{"compound": "potassium disulfide", "space_group": "P6̄2m", "method": "r2SCAN+rVV10", "ρ_calc [g/cm^3]": 1.98, "energy relative to the most stable decomposition products [meV/atom]": -30, "cohesive energy E_c [eV/atom]": 3.12, "experiment": "density = 1.973 g/cm³"}
{"compound": "ThCN", "space_group": "C2/m", "method": "r2SCAN", "ρ_calc [g/cm^3]": 8.42, "energy relative to the most stable decomposition products [meV/atom]": 30, "cohesive energy E_c [eV/atom]": 7.26}
{"compound": "strontium peroxide", "space_group": "I4/mmm", "method": "r2SCAN", "ρ_calc [g/cm^3]": 4.75, "cohesive energy E_c [eV/atom]": 4.58, "experiment": "density = 4.78 g/cm³ (tetragonal, 298 K)"}
{"compound": "Re₂Sc₂B₂C", "space_group": "C2/m", "method": "r2SCAN", "ρ_calc [g/cm^3]": 9.25, "energy relative to the most stable decomposition products [meV/atom]": 47, "cohesive energy E_c [eV/atom]": 6.76, "N(E_F) [per eV per atom]": 0.18}
{"compound": "SnPdRh", "space_group": "Pnma", "method": "r2SCAN", "ρ_calc [g/cm^3]": 11.19, "energy relative to the most stable decomposition products [meV/atom]": -6, "cohesive energy E_c [eV/atom]": 4.73, "N(E_F) [per eV per atom]": 0.58}
{"compound": "BeAg₂SiS₄", "space_group": "I4̄", "method": "r2SCAN", "ρ_calc [g/cm^3]": 4.14, "energy relative to the most stable decomposition products [meV/atom]": -3, "cohesive energy E_c [eV/atom]": 3.91}
{"compound": "chalcopyrite cadmium silicon arsenide", "method": "r2SCAN+rVV10", "ρ_calc [g/cm^3]": 5.09, "energy relative to the most stable decomposition products [meV/atom]": -49, "cohesive energy E_c [eV/atom]": 3.26, "experiment": "density = 5.12 g/cm³ (chalcopyrite, from lattice constants)"}
{"compound": "V₂Zr₃Ge₃", "space_group": "P6₃/mcm", "method": "r2SCAN", "ρ_calc [g/cm^3]": 7.05, "energy relative to the most stable decomposition products [meV/atom]": 39, "cohesive energy E_c [eV/atom]": 5.49, "N(E_F) [per eV per atom]": 0.41}
{"compound": "cryolite-type sodium hexafluoroindate", "method": "r2SCAN", "ρ_calc [g/cm^3]": 3.72, "energy relative to the most stable decomposition products [meV/atom]": -25, "cohesive energy E_c [eV/atom]": 4.04}
{"compound": "Co₂Hf₃Si₃", "space_group": "Cmcm", "system": "no spin", "method": "r2SCAN", "ρ_calc [g/cm^3]": 10.24, "cohesive energy E_c [eV/atom]": 6.13, "N(E_F) [per eV per atom]": 0.766}
{"compound": "NiTi₃C", "space_group": "Cmcm", "method": "r2SCAN", "ρ_calc [g/cm^3]": 5.41, "energy relative to the most stable decomposition products [meV/atom]": 18, "cohesive energy E_c [eV/atom]": 5.87, "N(E_F) [per eV per atom]": 0.66}
{"compound": "HfCr2", "space_group": "Fd-3m", "method": "r2SCAN", "ρ_calc [g/cm^3]": 9.96, "energy relative to the most stable decomposition products [meV/atom]": 85, "cohesive energy E_c [eV/atom]": 4.36, "N(E_F) [per eV per atom]": 0.43, "experiment": "HfCr2 (C14, P63/mmc): density = 10.2 g/cm³"}